Simulation summary

* CaMn2Bi2 (P-3m1): r²SCAN+rVV10 shifted to the HSE06 gap static refractive index n(0) 3.50, ε∞ 12.2, refractive index at a wavelength of 589 nm 4.15, birefringence Δn at long wavelengths 0.074, birefringence value (Δn) at λ = 589 nm 0.870, direct absorption edge (α = 1 μm⁻¹) 1.24 eV
* Cs3KAu6S5 (P31m, no. 157): r²SCAN+rVV10 shifted to the HSE06 gap static refractive index n(0) 2.20, ε∞ 4.83, refractive index at a wavelength of 589 nm 2.31, birefringence Δn at long wavelengths 0.198, birefringence value (Δn) at λ = 589 nm 0.237, Abbe's number 14